Compound & Symmetry & System & Method & MLIP adsorption energy of Cl (MLIP-relaxed structure, no DFT relaxation) [eV] & MLIP adsorption energy of OH at the MLIP-relaxed geometry, without DFT relaxation [eV] & E_ads(Cl) − E_ads(OH) (ML potential energies and geometry, not DFT-relaxed) [eV] \\
\hline
Mg3Ag8Be & Amm2 & (031) surface & learned potential, on a structure that it relaxed and DFT didn't & -1.84 & -1.78 & -0.06 \\